[DFT (PBEsol)] Rh self-diffusion along the Σ3 (111)[1-10] symmetric tilt grain boundary in fcc Rh (remark: the same calculation in r2SCAN missed its lab check): energy required to form a Rh vacancy = 1.86 eV, Rh self-interstitial atom formation energy = 6.99 eV